With PBE, we obtain for Hf3Ti5Si8 (space group Pm) (+1.5% biaxial strain in the (001) plane) a theoretical band gap of 0.0 eV.
With r2SCAN, we obtain for Pb8Cd2S5Te5 (space group Cm) (-1% uniaxial strain along [100]) a theoretical smallest direct gap of 1.185 eV.
With LAK, we obtain for NbWSe3Te (space group P3m1) a density of states within about 0.2 eV of the Fermi level of 0.504 states/eV per atom.
Calculations on NiPdRh4S8 (space group F-43m) with revPBE yield a theoretical band gap of 0.0 eV.
With PBE+D3(BJ), we obtain for HfZrS2Se2 (space group P-3m1) (+2% biaxial strain in the (0001) plane, other dimensions held) a lowest optical phonon at the zone centre (negative if imaginary) of 24.62 cm⁻¹.
Calculations on NaVSe2 (space group R-3m) with PBE yield a formation energy of -0.9 eV/atom.
With PBE, we obtain for a nanosheet of ScInS3 a lowest optical phonon at the zone centre (negative if imaginary) of 34.89 cm⁻¹.
With PBE, we obtain for MgZn3O4 (space group Amm2) (-2% uniaxial strain along [010]) (remark: doubtful) a mean electronic relative permittivity of 4.189 and a long-wavelength refractive index (mean over directions) of 2.047.
With GLLB-SC, we obtain for HfZr3O8 (space group P-4m2) (+0.8% uniaxial strain along [110]) a theoretical band gap of 7.2 eV.
With EAM (force field), we obtain for Co2Ni2Cu (space group R3m) (+1.5% biaxial strain in the (0001) plane, other dimensions held) an energy relative to the unstrained cell of 5.838 meV/atom and a mean in-plane stress, positive in tension of 5.321 GPa.
With PBEsol, we obtain for RhCo (space group P4/mmm) a net magnetic moment of 1.1 μB/atom.
With SevenNet-l3i5 (machine-learned potential), we obtain for yttrium niobate (space group P21/c) a lowest optical phonon at the zone centre (negative if imaginary) of -159.9 cm⁻¹.
With MACE-MPA-0+D3(BJ) (machine-learned potential), we obtain for MgCd2ZnS4 (space group P3m1) an elastic constant C44 of 12.49 GPa.
With PBE+U, we obtain for TbGdPt2Si4 (space group Immm) a lattice constant a of 4.290 Å, a lattice constant b of 8.531 Å and a lattice constant c of 16.03 Å.
Calculations on CaB6 (space group Pm-3m) (on the lattice of LaB6) with r2SCAN (remark: doubtful: differences from other cells or methods may come from unequal k-meshes, smearings or other settings) yield a lowest optical phonon at the zone centre (negative if imaginary) of 128.3 cm⁻¹.
Calculations on Co3PdB2 (space group Fmm2) (-3% uniaxial strain along [001]) with PET-OMat-S (machine-learned potential) yield an energy relative to the unstrained cell of 7.857 meV/atom and a uniaxial stress, positive in tension of -8.995 GPa.